First-principles data

formula, symmetry, method, bulk modulus under hydrostatic loading [GPa]
Zr₃PdAl₃Ge₂, P-62m, r²SCAN, 131